Simulation summary

## 1T-HfS2 (P-3m1), Br on S's site
r²SCAN+rVV10 results
net atomic charge of Br from Bader analysis, defect charge state +1: -0.63 e